Simulation summary

Compound; Case; Functional; Mean bond length ⟨r⟩ of the stretching bonds [Å]
Cl–Si(100)(2×1) with one Si–Cl bond per dimer atom; "band of the Si-Cl stretch of Cl bonded to Si (the higher in wavenumber of 2 such; one mode per cell), 1.2 nm² cell"; PBEsol; 2.062